{"formula": "tolovkite (IrSbS)", "sg": "P213", "xc": "PBE0", "computed electronic band gap [eV]": 3.06}